Calculated properties

The (Mg_Hf + S_O) complex in baddeleyite-type hafnium oxide (charge -1, spin 1/2, on the O site with 3 Hf at a mean 2.08 Å, about C1 symmetry, nucleus: S with 1 O at 2.31 Å, 1 Mg at 2.36 Å and 3 Hf at 2.47 to 2.88 Å, part of the defect and with the most spin) was studied in PBEsol on HSE06 geometries (remark: this charge is never the stable one), where its ³³S quadrupolar coupling constant C_Q equals -31.4 MHz and its Voronoi spin population of the atom equals 0.454 electrons.